Calculated properties

| Compound | Space group | Functional | Quadrupole coupling size (Ti) [MHz] | Highest NQR line (Ti) [MHz] |
|---|---|---|---|---|
| Nb3TiLaBa4O15 | P3m1 | r²SCAN | 10.6 | 2.27 |